Computed values

When the exit-channel complex of the protolysis RhF₆(g) + N₂H₄(g) → Rh(NH₂NH)F₅(g) + HF(g) (quartet PES) is calculated with r2SCAN-D4//ωB97X-D3(BJ) (remark: not checked against measurements), the enthalpy relative to the separated reactants at 298 K is -273.9 kJ/mol.

When W₂CoB₂ (Immm, no. 71) is calculated with RPBE (remark: not checked against measurements), the electron-phonon interaction constant lambda is 0.320, the electron–phonon transport coupling parameter λ_tr for current along a is 0.356, the b-axis transport EPC constant is 0.381, the c-axis transport electron–phonon coupling constant is 0.371 and the ω_ln (log-averaged phonon frequency) is 27.7 meV.

When the reaction O-[C4H12NSi]* + HfCp(OMe)3 → O-Hf(C5H5)(OMe)2* + [C4H12NSi]OMe (HfCp(OMe)3 = (cyclopentadienyl)trimethoxohafnium) at a full inhibitor layer of bis(dimethylamino)dimethylsilane (bound by SiMe2(NMe2)2 + H* → SiC4H12N* + C2H7N; 2.1 per nm²) on amorphous SiO₂ film surface with an areal OH density of 4.1/nm² (cell footprint 1.45 nm²) is calculated with HSE06-D3(BJ)//r2SCAN+rVV10 (remark: not checked against measurements; an unconfirmed saddle; one patch of a glass that a learned potential made; the slab has a lower form), the transition-state energy relative to the separated reactants is 1.06 eV and the activation barrier from the adsorbed state is 1.83 eV.

When an extra Mo atom in amorphous Ti37Al27C36 (relaxed from the largest voids, mean over sites) is calculated with RPBE on r2SCAN geometries (remark: not checked against measurements; a learned potential made the glass), the E_sol vs. bulk Mo is 0.30 eV.

We ran r2SCAN+rVV10 on the reaction [C4H7O]* + Ru(tmm)(CO)3 → [C4H7O]Ru(tmm)(CO)2* + CO (Ru(tmm)(CO)3 = tricarbonyl(trimethylenemethane)ruthenium) at a full inhibitor layer of butanal (bound by butanal → C4H7O* + ½ H2; 4.0 per nm²), less one molecule per cell, on bare tungsten(110) (cell footprint 1.48 nm²) (remark: not checked against measurements) and found that its ΔE, separated reactants → adsorbed products is -0.77 eV and its E(separated products) − E(separated reactants) is 0.68 eV.

When the first transition state in the aqueous cleavage of the Si-N bond of Si(NH2)2(OH)-NHSiH3 (a cluster model of silicon nitride) by H2O2 (keeping its O-O bond) (3 further explicit waters, etchant at 1 mol/L, associative path; at this point: Si-O forms) is calculated with ωB97M-V/SMD//B3LYP-D4, the Wiberg index of the scissile Si–N bond to the leaving group is 0.74, the central Si atomic charge (IAO) is 1.79 e, the q_IAO(leaving N) is -1.20 e and the Si-O Wiberg bond order (forming bond) is 0.18.

We ran harmonic transition-state theory on rev-vdW-DF2 on the surface reaction CHC(O)CH₂O_ads → CHC(O)CHO_ads + H_ads on single-crystal Cu(111) (remark: this method missed its lab check on barriers) and found that its log10 of the rate constant of the forward reaction in s⁻¹ at 200 °C is 3.3, its log10 of the rate constant of the forward reaction in s⁻¹ at 300 °C is 5.1, its log10 of the rate constant of the forward reaction in s⁻¹ at 400 °C is 6.3 and its log10 of the reverse rate coefficient in s⁻¹ per surface site at 300 °C, for unit coverages of the reacting species is 4.7.

We ran detailed balance with unit sticking on optB88-vdW//rev-vdW-DF2 on surface-bound HCl on aluminum-terminated θ-CuAl₂(001) (remark: the same calculation in rev-vdW-DF2 missed its lab check on binding energies; some starts fell apart, so it may be short-lived) and found that its log10 of the rate constant for desorption in s⁻¹ at 200 °C is 11.7, its log10 of the rate constant for desorption in s⁻¹ at 300 °C is 12.0 and its log10 of the rate constant for desorption in s⁻¹ at 400 °C is 12.3.

When a pseudomorphic Ni film on TiN(111), with the next N layer fully replaced by O is calculated with r2SCAN+rVV10 (remark: this method missed its lab check on wetting; an idealized termination), the energy change per atom on transferring metal from its unstrained bulk to monolayer 1 (negative when it wets) is 1.69 eV, the ΔE_f (ML 2) per atom vs. unstrained bulk metal is 0.44 eV, the ΔE_f (ML 3) per atom vs. unstrained bulk metal is 0.57 eV, the γ(1 ML/substrate) − γ(bare substrate), with μ_metal = E_bulk is 3.50 J m⁻² and the −E_ads per atom for the first monolayer, relative to free atoms (positive = bound) is 3.16 eV.

When the (11-23)[1-100] symmetric tilt grain boundary in AlB2-type TiB2 is calculated with RPBE (remark: not checked against measurements), the E_GB is 2.985 J m⁻².

We ran DD-r2SCAN on Ru replacing Hf (RuHf) in m-hafnium oxide (lowest-energy configuration for each charge state) (remark: not checked against measurements) and found that its trace of the relaxation volume tensor for q = +1, E_F at the VBM is -3.0 Å3 and its relaxation volume at charge +1, Fermi level at the bottom of the conduction band is -1.7 Å3.

We ran r²SCAN on the fcc Ir(111) / δ-Ni2Si(010) junction (written bottom/top, 11:2 surface unit cells matched, mismatch strain up to 2%, each crystal twisted by 1° from the previous one (close-packed rows)) (remark: this method missed its lab check; an idealized interface) and found that its work of adhesion between lower iridium and upper Ni₂Si is 4.27 J m⁻².

When the reaction Cl* + H* → HCl(g) (recombinative desorption) at the two atoms of one dimer (Ge-Cl and Ge-H) on Cl/Si(001)-(2×1), Cl-covered everywhere but the reaction site (cell cross-section 2.36 nm² parallel to the surface) is calculated with rev-vdW-DF2//r2SCAN+rVV10 (remark: r2SCAN+rVV10 missed its lab check on barriers), the forward activation energy is 1.47 eV, the reverse barrier from the adsorbed products is 0.13 eV and the overall activation energy, largest rise from any state to a later one, with desorption included is 1.75 eV.

We ran r2SCAN+rVV10//rev-vdW-DF2 on the decomposition of surface-bound Si₂H₆ to surface-bound SiH₃SiH₂ and H on Mo(110) with 10.7 coadsorbed F atoms per nm² (1.12 nm² of surface per periodic cell) (remark: the same calculation in rev-vdW-DF2 missed its lab check on clean surfaces' barriers; the layer rearranges into a higher form than its reference, and a lower one may exist; the layer has a lower arrangement that the search missed) and found that its transition-state energy relative to the separately adsorbed products is 2.13 eV.

We ran r2SCAN-D4//PBE0-D3(BJ) on the gas-phase reaction [GaHCl2]2 → 2 GaHCl2 (remark: not checked against measurements) and found that its 298 K dissociation enthalpy is 101.6 kJ/mol.

When a Cl atom (bonded to 2 Ti of the surface) of the adsorbed product of the step MoO2Cl* → MoO2* + Cl* (earlier: MoO2Cl2 dissociates at its bond to Cl) on bare anatase TiO2(101) (coverage 0.86 per nm²) is calculated with r2SCAN ΔSCF on r2SCAN+rVV10 geometries (remark: not checked against measurements; the product may have lower forms), the Cl 2p3/2 core-level shift with respect to Mo-bound Cl in gaseous MoO₂Cl₂ is -2.63 eV, the Cl 2p3/2 CLS in the initial-state approximation, relative to Cl bonded to Mo in isolated MoO₂Cl₂ molecules is -1.01 eV and the final-state relaxation contribution to the Cl 2p3/2 chemical shift from chlorine bonded to molybdenum in the free MoO₂Cl₂ molecule is -1.62 eV.